{"formula": "rhombohedral antimony(III) iodide", "xc": "PBE+D3", "computed Eg [eV]": 2.03, "experiment": "band gap 2.3 eV"}
{"formula": "rock-salt tantalum monocarbide", "case": "under uniaxial strain of -2% in the [111] direction", "xc": "LAK", "computed Eg [eV]": 0.00}